Computed values

At the r2SCAN level, tetragonal LaAuCuSn2 (P4/nmm) (remark: doubtful: it includes the strain energy of another functional's geometry) shows an E_form of -0.6 eV per atom. According to r2SCAN, BaAg2SbAs (I4mm) (1 + 1 superlattice) has an E_form of -0.6 eV per atom. At the r2SCAN level, VIrNiSi3 (R3m) shows an E_form of -0.5 eV per atom. According to MACE-MPA-0 (machine-learned potential), trigonal GdLuCu2Si2 (P-3m1) (1/1 superlattice) has an E_form of -0.7 eV per atom. At the HSE06 level, rhombohedral ordered In2Se0.5S0.5 (R3m) (1/1 superlattice) shows an E_form of -0.3 eV per atom. At the PBEsol level, trigonal MgYCuAsP (P3m1) (2/2 superlattice) shows an E_form of -0.9 eV per atom. According to RPA@r²SCAN, rock-salt VC (Fm-3m) has an E_form of -0.5 eV per atom. Experiment gives it a formation enthalpy of -100.9 kJ/mol (298 K). According to HSE06+D3(BJ), trigonal NbPtSe3Te (P3m1) (remark: doubtful: it includes the strain energy of another functional's geometry) has an E_form of -0.5 eV per atom. At the r2SCAN level, Ag8InSbBi2 (P-4m2) (2 + 2 superlattice) shows an E_form of 0.1 eV per atom. According to TM, trigonal ordered Si0.5Ge0.5S2 (P-3m1) (2/2 superlattice) (remark: doubtful: it includes the strain energy of another functional's geometry) has an E_form of -0.5 eV per atom. At the optB88-vdW level, tetragonal NiCuSn4 (P4/mmm) (remark: doubtful: it includes the strain energy of another functional's geometry) shows an E_form of 0.1 eV per atom. According to PET-OMat-S (machine-learned potential), Fe4Co2SiGe (Pmn21) (2 + 2 superlattice) has an E_form of -0.3 eV per atom. At the r2SCAN level, hexagonal aluminum diboride (P6/mmm) shows an E_form of 0.0 eV per atom. In the lab, it shows a formation enthalpy of -67 kJ/mol (hexagonal). At the RPA@PBEsol level, cubic Fe2GaGe (Fm-3m) (remark: doubtful: it includes the strain energy of another functional's geometry) shows an E_form of 0.0 eV per atom. According to PBEsol, D022 VPd3 has an E_form of -0.3 eV per atom. According to LAK, tetragonal Co2HfSi2 (I4/mmm) (remark: doubtful: it includes the strain energy of another functional's geometry) has an E_form of -0.5 eV per atom. At the r2SCAN level, tetragonal AgCu2InBi2 (P-4m2) shows an E_form of 0.1 eV per atom. According to r2SCAN, B11 TiAu has an E_form of -0.5 eV per atom. According to HSE06, ZrTiSi (Pma2) (2 + 2 superlattice) has an E_form of -0.6 eV per atom. At the PBEsol level, orthorhombic Ti3Sn (Pmmn) shows an E_form of -0.3 eV per atom. According to PBEsol, tetragonal LaNiCuSi2 (P4/nmm) has an E_form of -0.7 eV per atom. According to MS1, orthorhombic CsAuSeS (Pmc2_1) (2/2 superlattice) (remark: doubtful: it includes the strain energy of another functional's geometry) has an E_form of -0.7 eV per atom. According to SG4, MgP2 (I4122) has an E_form of -0.3 eV per atom. At the MS-PBEl level, ZrCu2Ag3 (Imm2) (remark: doubtful: it includes the strain energy of another functional's geometry) shows an E_form of 0.0 eV per atom. At the r²SCAN+D4 level, tetragonal BaCdBiH (P4/nmm) shows an E_form of -0.6 eV per atom. At the AM05 level, monoclinic CsKCAs2 (Cm) (3/3 superlattice) (remark: doubtful: it includes the strain energy of another functional's geometry) shows an E_form of 0.1 eV per atom. At the HSE06 level, rhombohedral Ca4Cu3Ag3Ga2 (R-3m) (1/1 superlattice) (remark: doubtful: it includes the strain energy of another functional's geometry) shows an E_form of -0.2 eV per atom. At the PBEsol level, Fe2B (I4/mcm) shows an E_form of -0.4 eV per atom. Experimentally, it has a formation enthalpy of -71.13 kJ/mol (298 K). At the r2SCAN level, orthorhombic TaSi (Pnma) shows an E_form of -0.4 eV per atom. At the r2SCAN level, orthorhombic La2Ni2Au (Cmmm) shows an E_form of -0.5 eV per atom. At the r2SCAN level, trigonal Au3CuIn (P3m1) shows an E_form of 0.0 eV per atom. At the revTPSS level, orthorhombic ordered LaYMgAl0.5Ga0.5 (Pma2) (2/2 superlattice) (remark: doubtful: it includes the strain energy of another functional's geometry) shows an E_form of -0.3 eV per atom.